{"compound": "FeBiO", "space_group": "R-3m", "method": "r2SCAN", "V/N [Å^3/atom]": 17.9}
{"compound": "monoclinic Cu₂AuIn₄", "space_group": "C2/m", "method": "r2SCAN", "V/N [Å^3/atom]": 20.6}